compound, case, method, remark, C_Q (e²qQ/h) of ¹⁷O [MHz]
amorphous InGaZnO4 (cooled at 270 K/ps), "O atom (bonded to 1 In, 1 Ga and 2 Zn; 3.05 Å from the defect) at an O vacancy holding one H (charge +1; as H on metal; the missing O was bonded to 2 In and 2 Zn; nearest metals Zn at 2.0 Å, Zn at 2.0 Å, In at 2.1 Å, Zn at 3.2 Å and Ga at 3.3 Å)", HSE06 on r²SCAN geometries, such values missed their lab check; a learned potential made the glass; includes a lasting rearrangement of the glass, -1.82